Ti2Fe2RhCuAl2 (P-4m2); HSE06 hybrid DFT (remark: doubtful); DOS near E$_F$ (about ±0.2 eV) 0.311 states/eV per atom
CdCr$_2$O$_6$V (R3, no. 146), uniaxial strain ∥ [11$\bar{2}$0]: +1%; DFT (PBEsol); DOS near E$_F$ (about ±0.2 eV) 0.496 states/eV per atom; spin polarization ratio near the Fermi energy 99.99 %; maximum local spin moment 2.502 μB; energy difference ΔE with respect to the unstrained lattice 0.636 meV per atom; applied uniaxial stress (σ > 0 for tension) 2.038 GPa
Se$_2$Sn$_2$Te$_3$Zn$_3$ (Imm2, no. 44); DFT-LDA; DOS near E$_F$ (about ±0.2 eV) 0.227 states/eV per atom
CoRhNiAg (Cmm2); optPBE-vdW; DOS near E$_F$ (about ±0.2 eV) 1.370 states/eV per atom; average Fermi velocity 2.394 10⁵ m/s; spin polarization ratio near the Fermi energy -54.82 %; maximum local spin moment 1.791 μB